{"formula": "antiparallel bilayer of ZrS2 on H-MoTe2 midway between AbA BaC and AbA CbA stacking", "case": "bottom-up stacking notation, uppercase anions, strained into a commensurate 1×1 cell", "xc": "optB86b-vdW", "remark": "not checked against measurements; rough, as the gap is nearly or fully closed; sensitive to the choice of valence shells", "energy measured from that of the AbA BaC registry [meV per unit cell]": 6.27, "vertical separation between the closest atomic planes of neighboring layers [Å]": 3.261}
{"formula": "AbA AcB-stacked antiparallel heterobilayer of HfS2 on H-MoTe2", "case": "bottom-up stacking notation, uppercase anions, strained into a commensurate 1×1 cell", "xc": "rev-vdW-DF2", "remark": "not checked against measurements; rough, as the gap is nearly or fully closed; sensitive to the choice of valence shells", "energy measured from that of the AbA BaC registry [meV per unit cell]": 67.13, "vertical separation between the closest atomic planes of neighboring layers [Å]": 3.766}
{"formula": "AbA AcB-stacked antiparallel heterobilayer of MgCl2 on H-MoTe2", "case": "bottom-up stacking notation, uppercase anions, strained into a commensurate 1×1 cell", "xc": "r2SCAN+rVV10", "remark": "not checked against measurements", "energy measured from that of the AbA BaC registry [meV per unit cell]": 51.26, "vertical separation between the closest atomic planes of neighboring layers [Å]": 3.996, "Δφ (electrostatic potential in vacuum, above minus below) [mV]": 82.1}
{"formula": "a bilayer of PtSSe (S-Pt-Se from the bottom) on H-MoTe2 in AbA CbA stacking", "case": "sites lettered from the bottom, anions in capitals, strained to a common lattice", "xc": "DFT-LDA", "remark": "not checked against measurements", "energy measured from that of the AbA BaC registry [meV per unit cell]": -4.23, "vertical separation between the closest atomic planes of neighboring layers [Å]": 2.748, "Δφ (electrostatic potential in vacuum, above minus below) [mV]": 113.4, "interlayer shear frequency ω_S in the rigid-layer model [1/cm]": 25.0, "interlayer breathing mode of rigid layers [1/cm]": 24.7}